Computed values

Crystal & Symmetry & Theory & Elastic stiffness coefficient c44 [GPa] & VRH Poisson's ratio & Longitudinal wave velocity of the polycrystalline aggregate [km s⁻¹] & Polycrystalline shear wave velocity [km s⁻¹] & θ_D from elastic constants [K] \\
\hline
Ruddlesden-Popper Ba2ZrO4 & I4/mmm & rigid-ion Morse (force field) & 29.64 & 0.288 & 5.549 & 3.026 & 390.5 \\